Q: What does rev-vdW-DF2//r2SCAN+rVV10 give for the reaction O-[C10H23Si]* + MoCl5 → O-MoCl4* + [C10H23Si]Cl at a full inhibitor layer of (dimethylamino)dimethyl(octyl)silane (bound by SiMe2(nOct)(NMe2) + H* → SiC10H23* + C2H7N; 2.8 per nm²) on amorphous SiO2 with 4.1×10¹⁴ OH/cm² (1.45 nm² cell) (remark: not checked against measurements; one patch of a glass that a learned potential made; the slab has a lower form)?
A: The transition-state energy referenced to the reactants at infinite separation is 1.76 eV, the activation energy Ea referenced to the adsorbed state is 2.56 eV, the reaction energy to the adsorbed products, relative to the separated reactants is 0.80 eV and the reaction energy between isolated reactants and isolated products is 0.61 eV.

Task: estimate the rev-vdW-DF2//r2SCAN+rVV10 result for the reaction Hf(NMe2)4 → C8H23HfN4* + H* (by C-H scission; Hf(NMe2)4 = tetrakis(dimethylamido)hafnium) at a full inhibitor layer of octylphosphonic acid (bound by OctPO3H2 → PC8H18O3* + ½ H2; 5.4 per nm²) on W(110) (clean surface) (1.48 nm² cell) (remark: not checked against measurements; a surface atom is drawn up, over an unknown barrier; from a constrained structure, not a true saddle; its electronic state is in doubt).
Answer: transition-state energy referenced to the reactants at infinite separation 13.03 eV, activation energy Ea referenced to the adsorbed state 13.57 eV and inhibitor-induced shift in transition-state energy (inhibited minus uninhibited surface, each at its best site) 16.07 eV

Task: estimate the r2SCAN+rVV10 result for the reaction O-H* + HfCpCl3 → O-Hf(C5H5)Cl2* + HCl (HfCpCl3 = trichloro(cyclopentadienyl)hafnium) at a full inhibitor layer of bis(dimethylamino)dimethylsilane (bound by SiMe2(NMe2)2 + H* → SiC4H12N* + C2H7N; 1.7 per nm²) on amorphous HfO2 with 6.7 OH per nm² (1.19 nm² cell) (remark: not checked against measurements; from a constrained structure, not a true saddle; one patch of a glass that a learned potential made; the top may be a constrained point on the way into the layer).
Answer: transition-state energy referenced to the reactants at infinite separation -0.23 eV and inhibitor-induced shift in transition-state energy (inhibited minus uninhibited surface, each at its best site) 0.98 eV

Q: What does rev-vdW-DF2//r2SCAN+rVV10 give for the reaction Mo(CO)6 → Mo(CO)5* + CO* at a full inhibitor layer of hexanethiol (bound by HexSH → C6H13S* + ½ H2; 5.6 per nm²) on clean TiN(100) (1.78 nm² cell) (remark: not checked against measurements; from a constrained structure, not a true saddle; its electronic state is in doubt)?
A: The transition-state energy referenced to the reactants at infinite separation is 8.57 eV, the activation energy Ea referenced to the adsorbed state is 8.81 eV and the inhibitor-induced shift in transition-state energy (inhibited minus uninhibited surface, each at its best site) is 9.14 eV.

Task: estimate the optB88-vdW//r2SCAN+rVV10 result for the reaction [C2H3O2]* + CoCp(CO)2 → [C2H3O2]Co(C5H5)(CO)* + CO (CoCp(CO)2 = dicarbonyl(cyclopentadienyl)cobalt) at a full inhibitor layer of acetic acid (bound by AcOH → C2H3O2* + ½ H2; 6.7 per nm²) on Cu(111) (clean surface) (1.48 nm² cell) (remark: not checked against measurements; its electronic state is in doubt).
Answer: transition-state energy referenced to the reactants at infinite separation 1.15 eV and activation energy Ea referenced to the adsorbed state 1.72 eV

Task: estimate the rev-vdW-DF2//r2SCAN+rVV10 result for the reaction [C4H10O3P]* + Ru(tmm)(CO)3 → [C4H10O3P]Ru(tmm)(CO)2* + CO (Ru(tmm)(CO)3 = tricarbonyl(trimethylenemethane)ruthenium) at a full inhibitor layer of butylphosphonic acid (bound by BuPO3H2 → PC4H10O3* + ½ H2; 5.4 per nm²), less one molecule per cell, on Co(0001) (clean surface) (1.47 nm² cell) (remark: not checked against measurements; an unconfirmed saddle; the top may be a constrained point on the way into the layer).
Answer: transition-state energy referenced to the reactants at infinite separation 3.13 eV and activation energy Ea referenced to the adsorbed state 3.72 eV

Task: estimate the optB88-vdW//r2SCAN+rVV10 result for the reaction Ru(tmm)(CO)3 → Ru(tmm)(CO)2* + CO (Ru(tmm)(CO)3 = tricarbonyl(trimethylenemethane)ruthenium) at a full inhibitor layer of ethanol (bound by EtOH + OH* → C2H5O* + H2O; 3.4 per nm²) on Mo native oxide, modeled as a-MoO3 with 4.1 OH/nm² (1.46 nm² cell) (remark: not checked against measurements; from a constrained structure, not a true saddle; one patch of a glass that a learned potential made).
Answer: transition-state energy referenced to the reactants at infinite separation 0.79 eV, activation energy Ea referenced to the adsorbed state 1.73 eV and inhibitor-induced shift in transition-state energy (inhibited minus uninhibited surface, each at its best site) 0.30 eV

Q: What does optB88-vdW//r2SCAN+rVV10 give for the reaction MoO2Cl2 → MoOCl2* + O* at a full inhibitor layer of aniline (bound by aniline → C6H6N* + H*; 2.7 per nm²), less one molecule per cell, on NiSi(010) (bare, space group Pnma, shortest axis b) (1.13 nm² cell) (remark: not checked against measurements; the slab has a lower form)?
A: The transition-state energy referenced to the reactants at infinite separation is -1.91 eV, the activation energy Ea referenced to the adsorbed state is 0.62 eV, the inhibitor-induced shift in transition-state energy (inhibited minus uninhibited surface, each at its best site) is -0.38 eV and the reaction energy to the adsorbed products, relative to the separated reactants is -2.13 eV.

Q: What does optB88-vdW//r2SCAN+rVV10 give for the reaction [C4H7O]* + MoCl5 → Cl* + [C4H7O]MoCl4* at a full inhibitor layer of butanal (bound by butanal → C4H7O* + ½ H2; 5.4 per nm²) on bare Pt(111) (1.67 nm² cell) (remark: not checked against measurements; an unconfirmed saddle; the reference layer relaxed to a lower form)?
A: The transition-state energy referenced to the reactants at infinite separation is 1.31 eV.

Q: What does HSE06-D3(BJ)//r2SCAN+rVV10 give for the reaction N-H* + Hf(NMe2)4 → N-Hf(NMe2)3* + HNMe2 (Hf(NMe2)4 = tetrakis(dimethylamido)hafnium) at a full inhibitor layer of (3-aminopropyl)triethoxysilane (bound by APTES → SiC9H22NO3* + H*; 1.7 per nm²), less one molecule per cell, on a-Si3N4 slab terminated by NH2 (4.3 nm⁻²) and NH (4.3 nm⁻²) (1.16 nm² cell) (remark: not checked against measurements; its edge-sharing tetrahedra may be unusually reactive; one patch of a glass that a learned potential made; the slab has a lower form)?
A: The transition-state energy referenced to the reactants at infinite separation is -0.74 eV, the activation energy Ea referenced to the adsorbed state is 0.28 eV, the inhibitor-induced shift in transition-state energy (inhibited minus uninhibited surface, each at its best site) is 0.19 eV, the reaction energy to the adsorbed products, relative to the separated reactants is -0.93 eV and the reaction energy between isolated reactants and isolated products is -1.23 eV.

Q: What does rev-vdW-DF2//r2SCAN+rVV10 give for the reaction [C6H6N]* + MoCl5 → Cl* + [C6H6N]MoCl4 at a full inhibitor layer of aniline (bound by aniline → C6H6N* + H*; 3.6 per nm²) on clean CoSi2(111) surface with Si-Co-Si trilayer termination (1.10 nm² cell) (remark: not checked against measurements; an unconfirmed saddle)?
A: The transition-state energy referenced to the reactants at infinite separation is 0.82 eV.

Task: estimate the r2SCAN+rVV10 result for the reaction CoCp(CO)2 → C7H4CoO2* + H* (by C-H scission; CoCp(CO)2 = dicarbonyl(cyclopentadienyl)cobalt) at a full inhibitor layer of acetic acid (bound by AcOH → C2H3O2* + ½ H2; 7.6 per nm²) on Ru(0001) (clean surface) (1.57 nm² cell) (remark: not checked against measurements; a structure isn't fully relaxed; a surface atom is drawn up, over an unknown barrier; from a constrained structure, not a true saddle; the inhibitors move aside, over an unknown barrier).
Answer: transition-state energy referenced to the reactants at infinite separation 5.87 eV, activation energy Ea referenced to the adsorbed state 6.35 eV and inhibitor-induced shift in transition-state energy (inhibited minus uninhibited surface, each at its best site) 9.09 eV